gas-phase reaction Si2Cl6 → SiCl3 + SiCl3 / a collision-limit estimate on ωB97M-V//PBE0-D3(BJ) (remark: not checked against measurements) / log10 of the upper limit to the high-pressure-limit rate constant (s⁻¹) at 200 °C: -16.1 / log10 of the upper limit to the high-pressure-limit rate constant (s⁻¹) at 300 °C: -9.8 / log10 of the upper limit to the high-pressure-limit rate constant (s⁻¹) at 400 °C: -5.4
gas-phase reaction HfCp(NMe2)3 → HfCp(NMe2)2 + NMe2 / a collision-limit estimate on r2SCAN-D4//PBE0-D3(BJ) (remark: not checked against measurements) / log10 of the upper limit to the high-pressure-limit rate constant (s⁻¹) at 200 °C: -18.3 / log10 of the upper limit to the high-pressure-limit rate constant (s⁻¹) at 300 °C: -11.6 / log10 of the upper limit to the high-pressure-limit rate constant (s⁻¹) at 400 °C: -6.9